Relaxed structures from a DFT study of Ru substituting for Si at the (103)[010] symmetric tilt grain boundary in C11b WSi2

They can include metastable forms and reference structures, such as a clean host or a free molecule. Learned potentials proposed many of the starting structures, and made any amorphous part.

A periodic cell (RuSi139W70), relaxed in r2SCAN with the first 15 atoms held:
210
Lattice="8.029 -6.1993 0 8.029 6.1993 0 0 0 28.3494" pbc="T T T"
Si 8.029 -5.702 0
W 6.423 -3.681 0
W 9.635 -3.681 0
Si 4.817 -1.635 0
Si 8.029 -1.635 0
Si 11.241 -1.635 0
Si 3.212 0.497 0
Si 6.423 0.497 0
Si 9.635 0.497 0
Si 12.846 0.497 0
W 4.817 2.518 0
W 8.029 2.518 0
W 11.241 2.518 0
Si 6.423 4.564 0
Si 9.635 4.564 0
Si 8.029 -4.107 2.028
Si 3.212 -2.025 2.026
Si 6.424 -2.025 2.026
Si 9.635 -2.025 2.026
Si 12.846 -2.025 2.026
W 1.605 0.031 2.04
W 4.817 0.031 2.041
W 8.029 0.031 2.04
W 11.241 0.031 2.041
W 14.452 0.031 2.04
Si 3.212 2.093 2.029
Si 6.423 2.092 2.028
Si 9.635 2.093 2.028
Si 12.847 2.092 2.028
Si 8.029 4.175 2.026
W 4.818 -2.452 4.05
Si 3.212 -0.397 4.048
Si 6.424 -0.397 4.049
Si 9.635 -0.397 4.049
Si 12.846 -0.397 4.049
W 6.423 3.747 4.05
W 9.635 3.748 4.05
Si 8.029 5.803 4.048
Si 6.423 -4.512 4.063
Si 9.635 -4.512 4.063
W 8.029 -2.452 4.05
W 11.241 -2.452 4.051
Si 4.818 1.687 4.063
Si 8.029 1.687 4.063
Si 11.241 1.687 4.063
W 8.029 -4.944 6.073
Si 6.424 -2.885 6.066
Si 9.635 -2.885 6.066
Si 1.606 -0.805 6.083
Si 4.818 -0.806 6.083
Si 8.029 -0.806 6.085
Si 11.241 -0.806 6.086
Si 14.452 -0.806 6.083
W 3.212 1.255 6.074
W 6.423 1.254 6.074
W 9.635 1.254 6.073
W 12.847 1.254 6.074
Si 4.817 3.315 6.065
Si 8.027 3.315 6.064
Si 11.242 3.315 6.064
Si 4.821 -3.3 8.111
Si 8.029 -3.297 8.11
Si 11.24 -3.297 8.11
W 3.218 -1.239 8.087
W 6.424 -1.238 8.094
W 9.635 -1.236 8.095
W 12.846 -1.238 8.094
Si 1.606 0.821 8.091
Si 4.816 0.822 8.09
Si 8.029 0.823 8.09
Si 11.24 0.823 8.09
Si 14.453 0.822 8.09
Si 6.42 2.9 8.11
Si 9.635 2.901 8.106
W 8.023 4.96 8.087
Si 8.029 -5.788 10.121
W 6.427 -3.728 10.122
W 9.634 -3.727 10.114
Si 4.82 -1.668 10.112
Si 8.031 -1.669 10.117
Si 11.238 -1.669 10.117
Si 3.211 0.412 10.121
Si 6.423 0.419 10.124
Si 9.634 0.416 10.124
Si 12.845 0.419 10.124
W 4.813 2.471 10.122
W 8.027 2.469 10.115
W 11.242 2.469 10.115
Si 6.42 4.532 10.112
Si 9.634 4.525 10.101
Si 6.426 -2.066 12.144
Si 12.843 -2.066 12.144
W 1.606 -0.057 12.086
W 4.822 -0.012 12.13
W 8.03 0.001 12.128
W 11.239 0.001 12.128
W 14.447 -0.012 12.131
Si 9.634 2.048 12.148
Si 8.052 -4.163 12.19
Si 3.212 -2.071 12.156
Si 9.634 -2.082 12.169
Si 3.19 2.037 12.189
Si 6.422 2.053 12.15
Si 12.847 2.052 12.15
Si 8.028 4.128 12.156
Ru 9.639 -4.694 14.175
Si 6.458 -4.505 14.175
W 4.805 -2.475 14.175
W 8.002 -2.415 14.175
W 11.267 -2.414 14.175
Si 6.41 -0.454 14.175
Si 12.86 -0.454 14.175
Si 3.213 -0.387 14.175
Si 9.635 -0.444 14.175
Si 4.782 1.694 14.175
Si 8.03 1.665 14.175
Si 11.24 1.665 14.175
W 6.436 3.726 14.175
W 9.634 3.679 14.175
Si 8.029 5.814 14.175
Si 8.052 -4.163 16.16
Si 3.212 -2.071 16.194
Si 6.427 -2.066 16.206
Si 9.635 -2.082 16.181
Si 12.844 -2.065 16.206
W 4.823 -0.012 16.219
W 8.031 0.001 16.222
W 11.24 0.001 16.222
W 14.449 -0.011 16.219
Si 3.19 2.037 16.161
Si 9.635 2.048 16.201
Si 6.423 2.053 16.2
Si 12.848 2.052 16.199
Si 8.028 4.128 16.194
W 1.607 -0.057 16.264
Si 8.029 -5.788 18.229
W 6.428 -3.728 18.228
W 9.635 -3.727 18.235
Si 4.821 -1.668 18.238
Si 8.031 -1.669 18.233
Si 11.238 -1.669 18.233
Si 3.212 0.412 18.229
Si 6.424 0.419 18.226
Si 9.635 0.416 18.225
Si 12.846 0.419 18.226
W 4.813 2.471 18.228
W 8.028 2.469 18.235
W 11.242 2.469 18.235
Si 6.421 4.532 18.238
Si 9.635 4.524 18.249
Si 4.821 -3.3 20.239
Si 8.03 -3.297 20.239
Si 11.24 -3.297 20.239
Si 6.42 2.9 20.239
Si 9.635 2.901 20.244
W 3.218 -1.239 20.263
W 6.424 -1.238 20.256
W 9.635 -1.236 20.255
W 12.846 -1.238 20.256
Si 1.606 0.821 20.259
Si 4.816 0.822 20.26
Si 8.029 0.823 20.259
Si 11.241 0.823 20.259
Si 14.454 0.822 20.26
W 8.023 4.96 20.263
W 8.029 -4.944 22.276
Si 6.424 -2.884 22.284
Si 9.635 -2.884 22.284
Si 1.606 -0.804 22.266
Si 4.818 -0.806 22.266
Si 8.029 -0.805 22.264
Si 11.241 -0.805 22.264
Si 14.452 -0.806 22.266
W 3.212 1.255 22.276
W 6.423 1.254 22.276
W 9.635 1.254 22.277
W 12.847 1.254 22.276
Si 4.817 3.315 22.284
Si 8.028 3.315 22.285
Si 11.242 3.315 22.286
Si 6.423 -4.512 24.286
Si 9.635 -4.512 24.286
W 4.818 -2.452 24.3
W 8.029 -2.452 24.299
W 11.241 -2.452 24.299
Si 3.212 -0.396 24.302
Si 6.424 -0.397 24.301
Si 9.635 -0.396 24.3
Si 12.846 -0.397 24.301
Si 4.818 1.687 24.287
Si 8.029 1.688 24.287
Si 11.241 1.687 24.286
W 6.423 3.747 24.3
W 9.635 3.748 24.3
Si 8.029 5.803 24.302
Si 8.029 -4.106 26.321
Si 3.212 -2.025 26.323
Si 6.424 -2.025 26.323
Si 9.635 -2.024 26.323
Si 12.846 -2.025 26.323
W 1.605 0.032 26.309
W 4.817 0.032 26.309
W 8.029 0.032 26.309
W 11.24 0.031 26.309
W 14.451 0.032 26.309
Si 3.212 2.093 26.321
Si 6.423 2.093 26.321
Si 9.635 2.093 26.321
Si 12.847 2.093 26.321
Si 8.029 4.175 26.323

A periodic cell (RuSi139W70), relaxed in r2SCAN with the first 15 atoms held:
210
Lattice="8.029 -6.1993 0 8.029 6.1993 0 0 0 28.3494" pbc="T T T"
Si 8.029 -5.702 0
W 6.423 -3.681 0
W 9.635 -3.681 0
Si 4.817 -1.635 0
Si 8.029 -1.635 0
Si 11.241 -1.635 0
Si 3.212 0.497 0
Si 6.423 0.497 0
Si 9.635 0.497 0
Si 12.846 0.497 0
W 4.817 2.518 0
W 8.029 2.518 0
W 11.241 2.518 0
Si 6.423 4.564 0
Si 9.635 4.564 0
Si 8.03 -4.116 2.03
Si 3.212 -2.035 2.028
Si 6.424 -2.035 2.028
Si 9.635 -2.035 2.028
Si 12.847 -2.036 2.029
W 1.605 0.021 2.038
W 4.817 0.021 2.038
W 8.03 0.021 2.037
W 11.242 0.021 2.038
W 14.453 0.021 2.039
Si 3.212 2.083 2.03
Si 6.423 2.083 2.029
Si 9.636 2.083 2.029
Si 12.848 2.083 2.03
Si 8.03 4.164 2.029
W 4.82 -2.469 4.049
W 11.24 -2.469 4.049
Si 3.212 -0.415 4.05
Si 6.425 -0.414 4.048
Si 9.635 -0.414 4.048
Si 12.847 -0.415 4.05
W 6.424 3.73 4.049
W 9.635 3.73 4.049
Si 6.424 -4.529 4.065
Si 9.635 -4.53 4.065
W 8.03 -2.47 4.051
Si 4.818 1.67 4.063
Si 8.03 1.671 4.063
Si 11.242 1.67 4.064
Si 8.03 5.786 4.05
W 8.03 -4.97 6.078
Si 6.424 -2.909 6.069
Si 9.635 -2.909 6.069
Si 1.607 -0.828 6.087
Si 4.821 -0.83 6.084
Si 8.03 -0.829 6.088
Si 11.238 -0.83 6.084
Si 14.453 -0.828 6.087
W 3.212 1.23 6.07
W 6.425 1.232 6.069
W 9.634 1.232 6.069
W 12.848 1.23 6.07
Si 4.815 3.29 6.066
Si 8.029 3.295 6.069
Si 11.244 3.29 6.066
Si 4.82 -3.33 8.114
Si 8.029 -3.33 8.12
Si 11.239 -3.33 8.114
W 3.223 -1.266 8.084
W 6.426 -1.266 8.092
W 9.633 -1.266 8.092
W 12.836 -1.267 8.084
Si 1.607 0.792 8.101
Si 4.824 0.793 8.088
Si 8.029 0.794 8.092
Si 11.235 0.792 8.088
Si 14.452 0.792 8.101
Si 6.42 2.874 8.107
Si 9.64 2.874 8.107
W 8.03 4.939 8.101
W 6.411 -3.756 10.116
W 9.648 -3.756 10.116
Si 4.842 -1.708 10.128
Si 8.029 -1.719 10.135
Si 11.217 -1.708 10.128
Si 3.231 0.373 10.107
Si 6.429 0.382 10.128
Si 9.63 0.382 10.128
Si 12.828 0.373 10.107
W 4.816 2.428 10.112
W 8.03 2.446 10.104
W 11.243 2.428 10.112
Si 6.411 4.495 10.104
Si 9.648 4.495 10.105
Si 8.029 -5.775 10.174
Si 3.257 -2.125 12.14
Si 12.801 -2.125 12.139
W 1.729 -0.125 12.074
W 14.331 -0.124 12.074
W 4.839 -0.028 12.148
W 8.03 0 12.113
W 11.221 -0.028 12.147
Si 6.427 2.036 12.142
Si 9.632 2.036 12.142
Si 8.03 4.112 12.134
Si 6.538 -2.196 12.196
Si 9.521 -2.196 12.196
Si 3.202 2.025 12.151
Si 12.857 2.024 12.151
Ru 8.03 -4.479 12.465
Si 8.03 5.859 14.126
Si 6.438 -4.46 14.216
Si 9.621 -4.46 14.216
W 4.81 -2.479 14.189
W 11.249 -2.478 14.189
Si 3.223 -0.456 14.155
Si 12.836 -0.456 14.155
Si 6.427 -0.446 14.176
Si 9.633 -0.446 14.176
Si 4.831 1.678 14.172
Si 8.029 1.677 14.166
Si 11.227 1.678 14.172
W 6.431 3.73 14.168
W 9.628 3.73 14.168
W 8.029 -2.381 14.293
Si 8.029 -4.096 16.233
Si 3.205 -2.033 16.199
Si 6.417 -2.019 16.231
Si 9.64 -2.019 16.231
Si 12.853 -2.033 16.199
W 1.604 0.029 16.203
W 4.812 0.023 16.225
W 11.246 0.023 16.226
W 14.454 0.028 16.203
W 8.029 0.053 16.236
Si 3.219 2.087 16.216
Si 6.426 2.085 16.198
Si 9.631 2.085 16.198
Si 12.839 2.087 16.216
Si 8.029 4.163 16.181
Si 8.029 -5.751 18.219
W 6.42 -3.692 18.248
W 9.638 -3.692 18.248
Si 4.812 -1.632 18.245
Si 11.245 -1.632 18.245
Si 3.208 0.447 18.223
Si 12.849 0.447 18.223
Si 6.422 0.455 18.229
Si 9.636 0.455 18.229
W 4.82 2.506 18.235
W 8.029 2.516 18.24
W 11.238 2.506 18.235
Si 6.424 4.567 18.235
Si 9.634 4.567 18.235
Si 8.029 -1.626 18.25
Si 4.815 -3.266 20.248
Si 8.029 -3.266 20.248
Si 11.242 -3.266 20.248
Si 6.425 2.933 20.244
Si 9.633 2.933 20.244
W 3.21 -1.208 20.259
W 6.422 -1.205 20.262
W 9.636 -1.205 20.263
W 12.848 -1.208 20.259
Si 1.605 0.853 20.264
Si 4.816 0.852 20.262
Si 8.029 0.854 20.262
Si 11.241 0.852 20.262
Si 14.452 0.853 20.264
W 8.029 4.995 20.254
W 8.029 -4.921 22.279
Si 6.423 -2.86 22.289
Si 9.635 -2.86 22.289
Si 1.605 -0.78 22.267
Si 4.817 -0.781 22.268
Si 8.029 -0.781 22.268
Si 11.241 -0.781 22.268
Si 14.453 -0.78 22.267
W 3.212 1.278 22.278
W 6.423 1.279 22.278
W 9.635 1.279 22.278
W 12.846 1.278 22.278
Si 4.818 3.339 22.288
Si 8.029 3.34 22.287
Si 11.24 3.339 22.288
Si 6.423 -4.495 24.289
Si 9.635 -4.495 24.289
W 4.817 -2.435 24.301
W 8.029 -2.435 24.301
W 11.241 -2.435 24.301
Si 3.211 -0.38 24.303
Si 6.423 -0.38 24.303
Si 9.635 -0.38 24.303
Si 12.846 -0.38 24.303
Si 4.817 1.705 24.289
Si 8.029 1.705 24.288
Si 11.24 1.705 24.289
W 6.423 3.765 24.301
W 9.634 3.765 24.301
Si 8.029 5.82 24.303
Si 8.029 -4.097 26.323
Si 3.212 -2.014 26.326
Si 6.423 -2.014 26.326
Si 9.635 -2.014 26.326
Si 12.846 -2.014 26.326
W 1.605 0.041 26.309
W 4.816 0.041 26.309
W 8.028 0.041 26.308
W 11.239 0.042 26.308
W 14.451 0.041 26.309
Si 3.212 2.103 26.323
Si 6.423 2.103 26.323
Si 9.634 2.103 26.323
Si 12.846 2.103 26.323
Si 8.029 4.185 26.326

A periodic cell (RuSi139W70), relaxed in r2SCAN with the first 15 atoms held:
210
Lattice="8.029 -6.1993 0 8.029 6.1993 0 0 0 28.3494" pbc="T T T"
Si 8.029 -5.702 0
W 6.423 -3.681 0
W 9.635 -3.681 0
Si 4.817 -1.635 0
Si 8.029 -1.635 0
Si 11.241 -1.635 0
Si 3.212 0.497 0
Si 6.423 0.497 0
Si 9.635 0.497 0
Si 12.846 0.497 0
W 4.817 2.518 0
W 8.029 2.518 0
W 11.241 2.518 0
Si 6.423 4.564 0
Si 9.635 4.564 0
Si 8.029 -4.106 2.027
Si 3.212 -2.025 2.025
Si 6.424 -2.025 2.025
Si 9.635 -2.025 2.024
Si 12.847 -2.025 2.025
W 1.606 0.031 2.038
W 4.818 0.032 2.039
W 8.029 0.031 2.038
W 11.241 0.032 2.038
W 14.452 0.031 2.038
Si 3.212 2.093 2.027
Si 6.424 2.093 2.027
Si 9.635 2.093 2.027
Si 12.847 2.093 2.027
Si 8.03 4.175 2.024
W 4.817 -2.452 4.047
W 8.03 -2.452 4.047
W 11.241 -2.452 4.047
Si 3.212 -0.396 4.046
Si 6.423 -0.397 4.045
Si 9.635 -0.396 4.045
Si 12.847 -0.396 4.045
W 6.424 3.748 4.047
W 9.635 3.747 4.048
Si 8.03 5.803 4.045
Si 6.425 -4.512 4.06
Si 9.635 -4.512 4.06
Si 4.817 1.688 4.06
Si 8.029 1.687 4.06
Si 11.241 1.687 4.06
W 8.031 -4.944 6.069
Si 6.423 -2.884 6.061
Si 9.635 -2.884 6.061
Si 1.606 -0.804 6.08
Si 4.817 -0.805 6.079
Si 8.029 -0.805 6.081
Si 11.242 -0.805 6.081
Si 14.454 -0.805 6.079
W 3.211 1.255 6.069
W 6.422 1.255 6.068
W 9.635 1.254 6.07
W 12.848 1.255 6.068
Si 4.818 3.315 6.061
Si 8.03 3.315 6.061
Si 11.24 3.315 6.061
Si 4.817 -3.297 8.104
Si 8.029 -3.297 8.106
Si 11.241 -3.297 8.106
W 3.21 -1.233 8.086
W 6.419 -1.238 8.082
W 9.635 -1.239 8.089
W 12.851 -1.238 8.082
Si 1.606 0.827 8.088
Si 4.815 0.823 8.084
Si 8.028 0.822 8.084
Si 11.242 0.822 8.084
Si 14.455 0.823 8.084
Si 6.424 2.902 8.104
Si 9.635 2.902 8.104
W 8.032 4.966 8.086
Si 8.03 -5.782 10.12
W 6.425 -3.727 10.112
W 9.635 -3.716 10.121
Si 4.812 -1.671 10.107
Si 8.023 -1.666 10.108
Si 11.246 -1.666 10.108
Si 3.211 0.417 10.12
Si 6.41 0.42 10.112
Si 9.635 0.401 10.122
Si 12.86 0.42 10.112
W 4.816 2.473 10.112
W 8.027 2.472 10.104
W 11.243 2.472 10.104
Si 6.428 4.528 10.107
Si 9.635 4.529 10.108
Si 3.211 -2.076 12.147
Si 6.415 -2.077 12.143
Si 12.855 -2.077 12.143
W 1.606 -0.004 12.126
W 4.809 -0.015 12.118
W 7.998 0.001 12.086
W 11.272 0 12.086
W 14.461 -0.015 12.117
Si 9.635 2.037 12.134
Si 8.03 4.123 12.147
Si 8.027 -4.156 12.151
Si 9.635 -2.04 12.193
Si 3.213 2.044 12.151
Si 6.434 2.033 12.163
Si 12.835 2.033 12.163
Si 6.401 -4.566 14.175
Si 9.635 -4.546 14.175
W 4.812 -2.498 14.175
W 7.985 -2.538 14.175
W 11.285 -2.537 14.175
Si 3.217 -0.475 14.175
Si 6.422 -0.479 14.175
Si 12.848 -0.479 14.175
Ru 9.633 -0.445 14.175
Si 4.84 1.634 14.175
Si 8.16 1.573 14.175
Si 11.108 1.571 14.175
W 6.429 3.701 14.175
W 9.635 3.728 14.175
Si 8.024 5.724 14.175
Si 8.027 -4.156 16.198
Si 3.211 -2.076 16.203
Si 6.415 -2.077 16.206
Si 12.855 -2.077 16.206
Si 9.635 -2.041 16.157
W 1.606 -0.004 16.224
W 4.809 -0.015 16.232
W 14.461 -0.015 16.232
Si 3.213 2.043 16.198
Si 6.434 2.033 16.186
Si 9.635 2.036 16.215
Si 12.835 2.033 16.187
Si 8.03 4.123 16.203
W 7.998 0 16.263
W 11.272 0 16.264
Si 8.03 -5.782 18.229
W 6.425 -3.727 18.238
W 9.635 -3.716 18.228
Si 4.812 -1.671 18.242
Si 8.023 -1.666 18.241
Si 11.246 -1.666 18.241
Si 3.211 0.417 18.229
Si 6.41 0.42 18.238
Si 9.635 0.401 18.227
Si 12.86 0.42 18.238
W 4.816 2.473 18.238
W 8.027 2.472 18.246
W 11.243 2.472 18.246
Si 6.428 4.528 18.242
Si 9.635 4.529 18.241
Si 4.817 -3.297 20.246
Si 8.029 -3.297 20.244
Si 11.241 -3.297 20.244
Si 6.424 2.903 20.246
Si 9.635 2.902 20.245
W 3.21 -1.233 20.263
W 6.419 -1.237 20.267
W 9.635 -1.239 20.26
W 12.851 -1.238 20.267
Si 1.606 0.827 20.262
Si 4.815 0.823 20.266
Si 8.028 0.822 20.266
Si 11.242 0.822 20.266
Si 14.454 0.823 20.266
W 8.032 4.966 20.263
W 8.03 -4.944 22.28
Si 6.423 -2.884 22.289
Si 9.635 -2.884 22.288
Si 1.606 -0.804 22.269
Si 4.816 -0.805 22.27
Si 8.028 -0.805 22.269
Si 11.241 -0.805 22.269
Si 14.454 -0.805 22.27
W 3.21 1.256 22.28
W 6.422 1.255 22.281
W 9.635 1.254 22.28
W 12.847 1.255 22.281
Si 4.817 3.315 22.289
Si 8.029 3.316 22.288
Si 11.24 3.316 22.288
Si 6.424 -4.512 24.29
Si 9.635 -4.512 24.29
W 4.817 -2.452 24.303
W 8.029 -2.452 24.302
W 11.24 -2.452 24.302
Si 3.211 -0.396 24.304
Si 6.423 -0.396 24.304
Si 9.635 -0.396 24.304
Si 12.846 -0.396 24.304
Si 4.817 1.688 24.29
Si 8.028 1.687 24.289
Si 11.241 1.688 24.289
W 6.424 3.748 24.303
W 9.635 3.747 24.302
Si 8.029 5.803 24.304
Si 8.029 -4.107 26.323
Si 3.212 -2.025 26.325
Si 6.423 -2.025 26.325
Si 9.635 -2.025 26.325
Si 12.846 -2.025 26.325
W 1.605 0.031 26.311
W 4.817 0.032 26.311
W 8.028 0.032 26.311
W 11.239 0.032 26.311
W 14.451 0.032 26.311
Si 3.212 2.093 26.323
Si 6.423 2.093 26.323
Si 9.635 2.093 26.322
Si 12.846 2.093 26.322
Si 8.029 4.175 26.325

A periodic cell (RuSi139W70), relaxed in r2SCAN with the first 15 atoms held:
210
Lattice="8.029 -6.1993 0 8.029 6.1993 0 0 0 28.3494" pbc="T T T"
Si 8.029 -5.702 0
W 6.423 -3.681 0
W 9.635 -3.681 0
Si 4.817 -1.635 0
Si 8.029 -1.635 0
Si 11.241 -1.635 0
Si 3.212 0.497 0
Si 6.423 0.497 0
Si 9.635 0.497 0
Si 12.846 0.497 0
W 4.817 2.518 0
W 8.029 2.518 0
W 11.241 2.518 0
Si 6.423 4.564 0
Si 9.635 4.564 0
Si 8.029 -4.106 2.029
Si 3.212 -2.024 2.027
Si 6.423 -2.024 2.027
Si 9.635 -2.024 2.026
Si 12.847 -2.024 2.027
W 1.606 0.032 2.04
W 4.818 0.032 2.039
W 8.029 0.033 2.039
W 11.241 0.032 2.039
W 14.452 0.032 2.04
Si 3.212 2.094 2.029
Si 6.424 2.094 2.029
Si 9.635 2.094 2.03
Si 12.846 2.094 2.029
Si 8.029 4.176 2.026
W 4.818 -2.45 4.05
W 8.03 -2.45 4.048
W 11.241 -2.45 4.049
Si 3.213 -0.395 4.049
Si 6.423 -0.395 4.049
Si 9.635 -0.395 4.049
Si 12.846 -0.394 4.049
Si 8.028 5.805 4.049
Si 6.423 -4.511 4.062
Si 9.635 -4.51 4.061
Si 4.818 1.689 4.062
Si 8.029 1.689 4.064
Si 11.241 1.689 4.064
W 6.423 3.749 4.05
W 9.635 3.749 4.05
W 8.026 -4.942 6.068
Si 6.424 -2.882 6.064
Si 9.635 -2.881 6.064
Si 1.606 -0.802 6.083
Si 4.822 -0.805 6.088
Si 8.029 -0.801 6.085
Si 11.241 -0.8 6.085
Si 14.448 -0.805 6.088
W 3.214 1.257 6.068
W 6.424 1.257 6.074
W 9.635 1.26 6.074
W 12.846 1.257 6.073
Si 4.816 3.318 6.065
Si 8.028 3.319 6.066
Si 11.241 3.318 6.066
Si 4.819 -3.293 8.108
Si 8.026 -3.288 8.101
Si 11.243 -3.288 8.101
W 3.214 -1.238 8.093
W 6.426 -1.232 8.096
W 9.634 -1.223 8.085
W 12.843 -1.232 8.096
Si 1.605 0.822 8.082
Si 4.818 0.827 8.091
Si 8.029 0.828 8.095
Si 11.24 0.828 8.095
Si 14.451 0.827 8.091
Si 6.421 2.907 8.108
Si 9.635 2.905 8.109
W 8.026 4.962 8.092
Si 8.026 -5.783 10.126
W 6.413 -3.721 10.115
W 9.635 -3.75 10.078
Si 4.82 -1.66 10.112
Si 3.214 0.416 10.126
Si 6.426 0.418 10.127
Si 12.843 0.418 10.127
W 4.828 2.478 10.115
W 8.027 2.48 10.123
W 11.242 2.48 10.123
Si 6.42 4.54 10.112
Si 9.634 4.538 10.111
Si 8.066 -1.675 10.151
Si 11.203 -1.674 10.151
Si 9.634 0.41 10.151
Si 8.077 -4.092 12.145
Si 3.212 -2.063 12.146
Ru 9.635 -2.064 12.106
W 1.605 -0.022 12.138
W 4.811 0.004 12.128
W 14.457 0.004 12.128
Si 3.163 2.106 12.145
Si 6.401 2.073 12.149
Si 9.634 2.07 12.145
Si 12.867 2.074 12.149
Si 8.027 4.136 12.146
Si 6.441 -2.062 12.158
Si 12.828 -2.063 12.158
W 7.997 0.048 12.152
W 11.272 0.048 12.151
Si 6.426 -4.549 14.175
Si 9.635 -4.532 14.17
W 4.813 -2.487 14.187
W 7.988 -2.529 14.229
W 11.281 -2.53 14.229
Si 3.211 -0.467 14.175
Si 6.389 -0.475 14.179
Si 9.634 -0.548 14.163
Si 12.881 -0.475 14.179
Si 4.814 1.65 14.175
Si 8.021 1.679 14.166
Si 11.249 1.679 14.165
W 6.428 3.712 14.187
W 9.634 3.711 14.179
Si 8.029 5.732 14.175
Si 8.024 -4.17 16.206
Si 3.211 -2.074 16.208
Si 6.416 -2.082 16.217
Si 9.635 -2.091 16.234
Si 12.854 -2.082 16.217
W 1.606 -0.021 16.225
W 4.827 -0.021 16.229
W 8.041 -0.022 16.201
W 11.229 -0.022 16.201
W 14.444 -0.021 16.23
Si 3.216 2.03 16.206
Si 6.427 2.033 16.198
Si 9.634 2.04 16.194
Si 12.842 2.033 16.198
Si 8.029 4.126 16.208
Si 8.029 -5.791 18.23
W 6.421 -3.734 18.239
W 9.635 -3.74 18.241
Si 4.816 -1.677 18.245
Si 8.027 -1.675 18.244
Si 11.242 -1.675 18.244
Si 3.212 0.409 18.23
Si 6.425 0.407 18.224
Si 9.635 0.406 18.218
Si 12.844 0.407 18.224
W 4.82 2.465 18.239
W 8.031 2.461 18.229
W 11.239 2.461 18.229
Si 6.424 4.523 18.245
Si 9.634 4.524 18.24
Si 4.817 -3.304 20.244
Si 8.029 -3.304 20.245
Si 11.241 -3.304 20.245
Si 6.424 2.895 20.244
Si 9.635 2.896 20.241
W 3.212 -1.244 20.258
W 6.425 -1.242 20.256
W 9.635 -1.241 20.252
W 12.845 -1.242 20.256
Si 1.606 0.816 20.265
Si 4.819 0.816 20.263
Si 8.03 0.818 20.261
Si 11.239 0.818 20.261
Si 14.45 0.816 20.263
W 8.029 4.956 20.258
W 8.028 -4.949 22.276
Si 6.423 -2.888 22.287
Si 9.635 -2.888 22.287
Si 1.606 -0.809 22.268
Si 4.817 -0.808 22.267
Si 8.029 -0.808 22.266
Si 11.241 -0.808 22.266
Si 14.452 -0.808 22.267
W 3.212 1.251 22.276
W 6.424 1.251 22.276
W 9.634 1.251 22.274
W 12.845 1.251 22.276
Si 4.817 3.312 22.287
Si 8.029 3.311 22.287
Si 11.24 3.311 22.287
Si 6.423 -4.514 24.288
Si 9.635 -4.514 24.288
W 4.817 -2.455 24.299
W 8.029 -2.454 24.298
W 11.24 -2.454 24.299
Si 3.212 -0.399 24.302
Si 6.423 -0.399 24.302
Si 9.635 -0.398 24.302
Si 12.846 -0.399 24.302
Si 4.818 1.685 24.288
Si 8.029 1.686 24.288
Si 11.241 1.686 24.288
W 6.423 3.745 24.299
W 9.635 3.745 24.299
Si 8.029 5.801 24.302
Si 8.029 -4.108 26.322
Si 3.212 -2.025 26.325
Si 6.423 -2.025 26.325
Si 9.635 -2.025 26.325
Si 12.846 -2.025 26.325
W 1.605 0.03 26.308
W 4.816 0.03 26.308
W 8.028 0.03 26.308
W 11.239 0.03 26.307
W 14.451 0.03 26.308
Si 3.211 2.092 26.323
Si 6.423 2.092 26.323
Si 9.635 2.092 26.323
Si 12.846 2.092 26.322
Si 8.029 4.174 26.325
